First-principles data

With r²SCAN+rVV10, we obtain for a 4-atom Bi cluster on W(110), with half a layer of O in threefold hollows (2×1) (lowest flat-lying form) (remark: the flat form isn't level) a shortest Bi-Bi distance within the cluster of 3.03 Å, a shortest distance to a surface O atom of 2.25 Å, a net Bader charge on the cluster of 0.51 e, a net Hirshfeld spin moment on the cluster of 0.0 μB and an adhesion energy against the free cluster frozen in this shape (positive if bound) of 6.30 eV.